| formula | symmetry | system | theory | remark | ΔEf [eV] |
|---|---|---|---|---|---|
| Nb2WSi3C6 | P3m1 | neutral Nb-on-W antisite, 48-atom cell, from the pure elements | SG4 | doubtful: it includes the strain energy of another functional's geometry | -1.10 |
| Ba2ScSnO6 | Fm-3m | neutral Ba vacancy, 30-atom cell, from the pure elements | PBEsol | - | 9.62 |
| GaAl2As2Sb | P1 | neutral Ga-on-As antisite (site 2 of 4), 48-atom cell, from the pure elements | MACE-MPA-0 (machine-learned potential) | - | 1.62 |
| V6IrAl | Pm-3, No. 200 | neutral H interstitial defect (H_i), 32-site supercell, all Δμ = 0 relative to the elemental phases | PBEsol | - | -0.19 |
| Ti3Cu2Al | P4/mmm, No. 123 | neutral H interstitial defect (H_i), 24-site supercell, all Δμ = 0 relative to the elemental phases | LDA | doubtful: it includes the strain energy of another functional's geometry | -0.69 |
| Ti2Mn3Si | P63/mmc, No. 194 | neutral missing Mn atom (VMn), 36-site supercell, all Δμ = 0 relative to the elemental phases | PBEsol | - | 2.47 |
| Sc6P2S3O | P-1 | neutral Sc vacancy (next to 2 O, 1 P and 3 S), 36-atom cell, from the pure elements | PBEsol | - | 1.53 |
| perovskite LiNiH3 | - | neutral B interstitial defect (B_i), 40-site supercell, all Δμ = 0 relative to the elemental phases | LDA | doubtful: it includes the strain energy of another functional's geometry | 2.56 |
| CrTe2I | C2/m, No. 12 | neutral missing Cr atom (VCr), 24-site supercell, all Δμ = 0 relative to the elemental phases | PET-OMat-S+D3(BJ) (machine-learned potential) | - | 1.72 |
| CuZnRhO4 | Imma, No. 74 | neutral Zn on the Rh site (ZnRh), 28-site supercell, all Δμ = 0 relative to the elemental phases | SCAN+rVV10 | doubtful: it includes the strain energy of another functional's geometry | 0.08 |
| Th3Sb4 | I-43d, No. 220 | neutral missing Th atom (VTh), 28-site supercell, μ_Sb at the Sb-rich limit | PET-OMat-S (machine-learned potential) | - | 1.32 |
| ScCoTiSi2 | C2/m, No. 12 | neutral Sc on the Ti site (ScTi), 30-site supercell, all Δμ = 0 relative to the elemental phases | HSE06 | doubtful: it includes the strain energy of another functional's geometry | -0.15 |
| TaNb4Mo5 | P4/mmm | neutral Ta-on-Mo antisite (site 3 of 3), 40-atom cell, from the pure elements | BEEF-vdW | doubtful: it includes the strain energy of another functional's geometry | 0.31 |
| Mg2CoAl3 | P63/mmc | neutral Al vacancy, 36-atom cell, from the pure elements | r2SCAN | - | 1.27 |
| Zn8SSe7 | P3m1, No. 156 | neutral missing Se atom (VSe) (site 5 of 7), 48-site supercell, all Δμ = 0 relative to the elemental phases | PBEsol | - | 3.56 |
| Sr2H2BrI | P4mm | neutral Sr vacancy (site 1 of 2), 24-atom cell, from the pure elements | PET-OMat-S+D3(BJ) (machine-learned potential) | - | 6.69 |
| Hf3Cu2Zn9 | C2/m, No. 12 | neutral Zn on the Hf site (ZnHf) (18-fold site), 28-site supercell, all Δμ = 0 relative to the elemental phases | PBEsol | - | 1.16 |
| TaCuAl6 | P4/mmm, No. 123 | neutral O interstitial defect (O_i), 32-site supercell, all Δμ = 0 relative to the elemental phases | r2SCAN | - | -3.26 |
| PdMoP2 | P63/mmc, No. 194 | neutral P self-interstitial (P_i), 32-site supercell, all Δμ = 0 relative to the elemental phases | vdW-DF-cx | doubtful: it includes the strain energy of another functional's geometry | 2.36 |
| TiPt3Si6 | P3m1, No. 156 | neutral missing Si atom (VSi) (site 5 of 6), 30-site supercell, all Δμ = 0 relative to the elemental phases | PET-OMat-S (machine-learned potential) | - | 1.00 |
| SrCa2Al | P4/mmm | neutral Sr vacancy, 32-atom cell, from the pure elements | r2SCAN | - | 0.76 |
| Li5NbO5 | C2/c, No. 15 | neutral missing Li atom (VLi) (site 1 of 3), 44-site supercell, all Δμ = 0 relative to the elemental phases | vdW-DF-cx | doubtful: it includes the strain energy of another functional's geometry | 4.52 |
| Nb2W2S3Se5 | Pm, No. 6 | neutral S on the Se site (SSe) (site 5 of 5), 24-site supercell, all Δμ = 0 relative to the elemental phases | MS-PBEl | doubtful: it includes the strain energy of another functional's geometry | -0.31 |
| SrAg4 | I4/mmm, No. 139 | neutral missing Ag atom (VAg) (8-fold site), 25-site supercell, μ_Ag at the Ag-rich limit | optB86b-vdW | doubtful: it includes the strain energy of another functional's geometry | 0.33 |
| BaYF5 | P4/mmm, No. 123 | neutral missing Ba atom (VBa), 28-site supercell, all Δμ = 0 relative to the elemental phases | PBEsol | - | 13.39 |
| HfTiN | C2/m, No. 12 | neutral Hf self-interstitial (Hf_i), 36-site supercell, all Δμ = 0 relative to the elemental phases | HSE06 | doubtful: it includes the strain energy of another functional's geometry | 8.93 |
| Mg3Ga | P-6m2 | neutral Ga vacancy, 48-atom cell, Mg-rich | r2SCAN | doubtful | 0.13 |
| Sr8In2P | P-1, No. 2 | neutral missing Sr atom (VSr) (7-fold site), 33-site supercell, all Δμ = 0 relative to the elemental phases | PBEsol | - | 1.53 |
| Ti2ZnSn | P4/mmm, No. 123 | neutral missing Zn atom (VZn), 32-site supercell, all Δμ = 0 relative to the elemental phases | optPBE-vdW | doubtful: it includes the strain energy of another functional's geometry | 1.59 |
| CrMn2Al | P4/mmm, No. 123 | neutral Mn on the Cr site (MnCr), 32-site supercell, all Δμ = 0 relative to the elemental phases | SevenNet-l3i5 (machine-learned potential) | - | 0.66 |
| LiH3O2 | C2/m, No. 12 | neutral missing O atom (VO) (4-fold site), 48-site supercell, all Δμ = 0 relative to the elemental phases | SevenNet-0+D3(BJ) (machine-learned potential) | - | 4.25 |
| In12GaSn3 | P4/mmm, No. 123 | neutral Sn on the In site (SnIn) (site 5 of 5), 32-site supercell, all Δμ = 0 relative to the elemental phases | PBEsol | - | -0.06 |